According to RPBE//rev-vdW-DF2, the reaction Ru(Me-amd)2(CO)2* → Ru(Me-amd)2(CO)* + CO* on Ru(0001) precovered with 4.4 C2H5 per nm² (1.59 nm² cell, Me-amd: N,N'-dimethylacetamidinate) (remark: the barrier may be too high, as the path starts above the reactants' lowest state; the layer rearranges into a higher form than its reference, and a lower one may exist; the search may have missed a lower arrangement of the layer) has an energy of the transition state relative to the gas-phase reactant of 3.16 eV.